Simulation summary

Ti4ON3 [Pm-3m], O 1s core level, reference: IrO2, in space group 136 by DFT-r2SCAN → core-electron binding energy (CEBE) measured from the Fermi level 532.37 eV, XPS binding energy shift 2.37 eV, core-level binding energy shift due to initial-state effects 1.80 eV, final-state contribution to the core-level shift 0.56 eV
Co7NiSi16 [Fm-3m], Si 2p core level, reference: silicon, in space group 227 by DFT-r2SCAN → core-electron binding energy (CEBE) measured from the Fermi level 99.24 eV, XPS binding energy shift 0.45 eV, core-level binding energy shift due to initial-state effects 0.69 eV, final-state contribution to the core-level shift -0.24 eV
L12 MnNi3 [Pm-3m], Mn 2p core level, reference: ferromagnetic MnP, in space group 62 by DFT-r2SCAN → core-electron binding energy (CEBE) measured from the Fermi level 638.48 eV, XPS binding energy shift -0.22 eV, core-level binding energy shift due to initial-state effects -1.08 eV, final-state contribution to the core-level shift 0.87 eV
Pt2Mo-type VNi2 [Immm], V 2p core level, reference: vanadium, in space group 229 by DFT-r2SCAN → core-electron binding energy (CEBE) measured from the Fermi level 512.77 eV, XPS binding energy shift 0.67 eV, core-level binding energy shift due to initial-state effects 0.68 eV, final-state contribution to the core-level shift 0.00 eV
CoRu7 [P-6m2], Ru 3d core level, reference: ruthenium, in space group 194 by DFT-r2SCAN → core-electron binding energy (CEBE) measured from the Fermi level 279.99 eV, XPS binding energy shift -0.01 eV, core-level binding energy shift due to initial-state effects 0.01 eV, final-state contribution to the core-level shift -0.02 eV
rutile-type tantalum(IV) oxide, Ta 4f core level, reference: tantalum, in space group 229 by DFT-r2SCAN → core-electron binding energy (CEBE) measured from the Fermi level 24.26 eV, XPS binding energy shift 2.66 eV, core-level binding energy shift due to initial-state effects 2.83 eV, final-state contribution to the core-level shift -0.18 eV
V4GaC3 [P63/mmc], C 1s core level, reference: graphite, in space group 194 by DFT-r2SCAN → core-electron binding energy (CEBE) measured from the Fermi level 282.61 eV, XPS binding energy shift -1.79 eV, core-level binding energy shift due to initial-state effects -0.53 eV, final-state contribution to the core-level shift -1.26 eV
MoAl3 [C2/m], Al 2p core level, reference: aluminium, in space group 225 by DFT-r2SCAN → core-electron binding energy (CEBE) measured from the Fermi level 72.53 eV, XPS binding energy shift -0.17 eV, core-level binding energy shift due to initial-state effects -0.75 eV, final-state contribution to the core-level shift 0.59 eV